When the transition state of the gas-phase ligand exchange Pt(CH2CHCH2)2 + BH3 → PtH(CH2CHCH2) + BH2CH2CHCH2 (singlet path, step 1 of 2) is calculated with ωB97X-D3(BJ), the distance between the B and C atoms that become bonded in the reaction is 2.15 angstrom and the B-C MBO (bond formed on reaction) is 0.43.